Computed values

AlRhRu<sub>2</sub> [P2/m, No. 10] was studied in LDA, where its V/N equals 13.3 Å³ per atom.
ZrTiPt [P4/nmm] was studied in MS1, where its V/N equals 17.9 Å³ per atom.
Within rev-vdW-DF2, Pd<sub>8</sub>Pt<sub>2</sub>NbTa [C2/m, No. 12] is found to have a V/N of 15.4 Å³ per atom.
CdZnAg<sub>2</sub>Au<sub>4</sub> [I4/mmm, No. 139] (+2% [110] uniaxial strain) was studied in HSE03, where its V/N equals 17.6 Å³ per atom.
Within r2SCAN+rVV10, BiSb<sub>3</sub>SeTe<sub>5</sub> [Cm, No. 8] is found to have a V/N of 32.5 Å³ per atom.
AlInHg<sub>2</sub>I<sub>4</sub> [P1, No. 1] (+1.5% isotropic strain within the (001) plane) was studied in HSE, where its V/N equals 45.2 Å³ per atom.
Ga<sub>3</sub>AlAg<sub>6</sub>La<sub>2</sub> [P-6m2, No. 187] was studied in GGA-PBEsol, where its V/N equals 19.7 Å³ per atom.
Within PET-MAD-S 1.6+D3(BJ) (machine-learned potential), Li<sub>4</sub>NaCsAsP [Pmm2, No. 25] is found to have a V/N of 22.3 Å³ per atom.
Within PET-OMat-S (machine-learned potential), InSH [P-6m2, No. 187] is found to have a V/N of 14.9 Å³ per atom.
Zr4CN [Cmmm] (+1% biaxial strain in the (010) plane) was studied in HSEsol, where its V/N equals 16.4 Å³ per atom.
HfTe<sub>2</sub> [R-3m, No. 166] was studied in optB86b-vdW, where its V/N equals 30.9 Å³ per atom.
CrBa<sub>2</sub>SbO<sub>6</sub> [Fm-3m, No. 225] was studied in r²SCAN, where its V/N equals 13.1 Å³ per atom.
ZnAgAu<sub>2</sub>Sc<sub>2</sub>Mg<sub>2</sub> [P-4m2, No. 115] was studied in GGA-PBEsol, where its V/N equals 17.8 Å³ per atom.
GaMoZrHf [P4mm, No. 99] was studied in vdW-DF3-opt2, where its V/N equals 18.2 Å³ per atom.
Within HSE, Al<sub>3</sub>GaAs<sub>3</sub>Sb [P3m1, No. 156] (-2.4% isotropic strain within the (0001) plane) is found to have a V/N of 23.6 Å³ per atom.
Within HSE, CrBiF<sub>6</sub> [R-3, No. 148] (remark: doubtful: it relaxed to a cell whose proportions differ from the given one's by over 8%) is found to have a V/N of 16.8 Å³ per atom.
Ca3PbS4 [P4/mmm] (at 4 GPa) was studied in PET-OMAD-S (machine-learned potential), where its V/N equals 22.0 Å³ per atom.
Within PET-MAD-S 1.6 (machine-learned potential), PtW<sub>4</sub> [R-3m, No. 166] is found to have a V/N of 15.8 Å³ per atom.
Within r²SCAN, GaLiSTe [I2<sub>1</sub>2<sub>1</sub>2<sub>1</sub>, No. 24] is found to have a V/N of 24.5 Å³ per atom.
Within r2SCAN+rVV10, CoK<sub>2</sub>F<sub>2</sub>Br<sub>2</sub> [C2/m, No. 12] is found to have a V/N of 21.8 Å³ per atom.
Al<sub>2</sub>Pd [Fm-3m, No. 225] was studied in TM, where its V/N equals 17.0 Å³ per atom.
Within GGA-PBEsol, TiNb3 [Fm-3m] is found to have a V/N of 17.2 Å³ per atom.
Within GGA-PBEsol, ordered Mg<sub>0.5</sub>Cd<sub>0.5</sub>O [R-3m, No. 166] (+1.6% isotropic strain within the (0001) plane) is found to have a V/N of 11.4 Å³ per atom.
Within PET-OMAD-S (machine-learned potential), Sn<sub>2</sub>PbTe<sub>3</sub> [Immm, No. 71] is found to have a V/N of 31.8 Å³ per atom.